First-principles data

RPBE run on threefold-coordinated Ga atom with one dangling bond and three N neighbours, near the interface between Al2O3 and Al0.25Ga0.75N(0001), 0.9 Å into the Al0.25Ga0.75N from interface 1, the Ga face, (0001), of Al0.25Ga0.75N against Al2O3, total charge 0, reaction: Ga-H + NH3 → Ga-NH2 + H2 (remark: one path at one site in one model; an end point may not be fully relaxed; not checked against measurements) finished: E_a,fwd = 0.90 eV, reverse barrier = 0.75 eV, reaction energy, ΔE = 0.15 eV
HISS run on regular Si-O bond near the interface of SiO2 on relaxed Si0.25Ge0.75(001), 2.1 Å into the amorphous SiO2 from interface 1, total charge 0, reaction: among the atoms of Si-O + H2, a step that breaks Si-O and H-H and forms Si-H and O-H (remark: one path at one site in one model; a more direct path may be much lower; not checked against measurements) finished: E_a,fwd = 3.20 eV, reverse barrier = 1.33 eV